DFT results

crystal & space group & case & method & remark & result \\
\hline
Cu$_{4}$ZnCdSi$_{2}$S$_{4}$Se$_{4}$ & P1 & - & PET-MAD-S 1.6+D3(BJ) (machine-learned potential) & - & formation energy -0.59 eV per atom \\
Ca$_{2}$Bi$_{2}$Se$_{5}$ & P-3m1 & $\mathrm{As_{Se}}$ defect (next to 3 Bi), 5% As doping & mTASK & doubtful: the moment doesn't fit the electron count, so bands are partly filled on this k-mesh & net spin moment of the cell 0.556 μB; largest spin moment on one atom 0.134 μB \\
Mg2SSe & I-42d & (110) surface, 12.3 Å film & rSCAN & doubtful: it includes the strain energy of another functional's geometry & surface energy 0.59 J/m² \\
W2RuNi & I4/mmm & - & GGA-PBEsol & - & volume 13.7 Å³ per atom \\
RuCo2NiPtAl5 & Amm2 & - & r²SCAN+rVV10 & - & density of states within about 0.4 eV of the Fermi level 0.414 states/eV per atom \\
Mg$_{12}$PtIn$_{3}$ & P4/mmm & $\mathrm{Hg_{In}}$ defect (site 2 of 2), sublattice concentration 1/6 & revTPSS & doubtful: it includes the strain energy of another functional's geometry & substitution energy -0.30 eV \\
GaAl$_{4}$P$_{2}$As$_{3}$(100) surface & I-4m2 & 7.9 Å thick & HISS & - & ionization potential 6.22 eV \\
Ti3C2As & P63/mmc & B substituting for C, 1 in 16 & LDA & - & density of states within about 0.4 eV of the Fermi level 0.438 states/eV per atom \\
Ti$_{2}$Co$_{5}$Ag$_{3}$ & P3m1 & - & GGA-PBEsol & - & density of states within about 0.4 eV of the Fermi level 1.030 states/eV per atom; spin polarisation near the Fermi level -45.56 %; largest spin moment on one atom 1.702 μB \\
Sr$_{2}$HgP$_{2}$ & Cmc2$_{1}$ & neutral $\mathrm{V_{Sr}}$ defect (5-fold site), 30-site supercell, all Δμ = 0 relative to the elemental phases & r²SCAN+D4+SOC & doubtful: it includes the strain energy of another functional's geometry & formation energy 4.87 eV \\
V2W3N5 & P-6m2 & neutral V vacancy, 40-atom cell & r²SCAN & - & density of states within about 0.4 eV of the Fermi level 0.420 states/eV per atom \\
ZrIrGa2 & Cmcm & - & TASK & - & computed band gap 0.00 eV \\
ThCd2 & P6/mmm & (11-20) surface, 12.5 Å film & r²SCAN & - & mean distance to the nearest neighbour 3.064 Å; distance between the film's outermost nuclei 10.52 Å; shortest distance between two atoms 2.827 Å \\
MgIn$_{2}$SnO$_{6}$ & R3 & neutral $\mathrm{Mg_{Sn}}$ defect, 40 atoms per supercell & r²SCAN & - & mean outward shift of the defect site's first shell of neighbours 0.014 Å; largest shift of a host atom 0.106 Å \\
MoTe$_{2}$ & P2$_{1}$/m & atomically thin sheet, 1L nanosheet & LDA & doubtful: the average over energy may be far from the value at the Fermi level itself, and can even change the other way & density of states within about 0.2 eV of the Fermi level 0.228 states/eV per atom \\
Pt$_{3}$TeS$_{3}$Se$_{2}$ & P3m1 & neutral $\mathrm{F_{i}}$ defect, 36-site supercell, all Δμ = 0 relative to the elemental phases & LDA & doubtful: it includes the strain energy of another functional's geometry & formation energy -2.12 eV \\